Computed values

formula & case & theory & remark & shortest Sb-Sb distance within the cluster [Å] & shortest distance to a surface Ru atom [Å] & net Bader charge on the cluster [e] & net Hirshfeld spin moment on the cluster [μB] & adhesion energy against the free cluster frozen in this shape (positive if bound) [eV] \\
\hline
cluster of 5 antimony atoms on the ruthenium (0001) surface with a quarter monolayer of oxygen ordered (2×2) in hcp hollow sites & lowest-energy 3D or upright configuration & r2SCAN+rVV10 & the slab's magnetism may be an artefact & 2.72 & 2.61 & 0.89 & 0.0 & 11.06 \\